DFT results

crystal & symmetry & experiment & functional & result \\
\hline
O$_{20}$Sn$_{7}$Ti$_{3}$ & Cmmm, No. 65 & - & HSE06 & theoretical E$_{g}$ (direct) 3.70 eV \\
fresnoite-type Cs$_{2}$O$_{8}$V$_{3}$ & - & - & HSE06 & theoretical E$_{g}$ (direct) 2.99 eV \\
defect chalcopyrite CdGa$_{2}$Se$_{4}$ & I$\bar{4}$, No. 82 & smallest direct gap 2.32 eV (thiogallate, 300 K, allowed transition, optical), band gap 2.43 eV (defect chalcopyrite, 298 K) & HSE06 & theoretical E$_{g}$ (direct) 2.40 eV; theoretical band gap with SOC 2.25 eV \\
In2GeS & I-42d & - & HSE06 & theoretical E$_{g}$ (direct) 0.62 eV \\
I$_{6}$KLi$_{2}$Y & R3, No. 146 & - & HSE06 & theoretical E$_{g}$ (direct) 4.41 eV \\
Ca2NbO4 & Pbam & - & r²SCANh & theoretical E$_{g}$ (direct) 1.75 eV; density ρ 4.47 g/cm³; energy relative to competing phases 70 meV per atom \\
BCaKO$_{3}$ & C2/c, No. 15 & - & HSE06 & theoretical E$_{g}$ (direct) 5.24 eV \\
Ca2H3I & P-3m1 & - & HSE06 & theoretical E$_{g}$ (direct) 3.17 eV \\
La$_{2}$MgNiO$_{6}$ & R$\bar{3}$, No. 148 & - & HSE06 & theoretical E$_{g}$ (direct) 3.04 eV; density ρ 6.71 g/cm³; energy relative to competing phases 25 meV per atom \\
Li$_{7}$O$_{16}$W$_{5}$ & P1, No. 1 & - & r²SCAN+U+rVV10 & theoretical E$_{g}$ (direct) 1.67 eV \\
Cs2RbYBr6 & Fm-3m & - & HSE06 & theoretical E$_{g}$ (direct) 5.45 eV \\
ordered SnSe$_{0.5}$S$_{0.5}$ & Pmc2$_{1}$, No. 26 & - & HSE06 & theoretical E$_{g}$ (direct) 1.38 eV; theoretical band gap with SOC 0.86 eV \\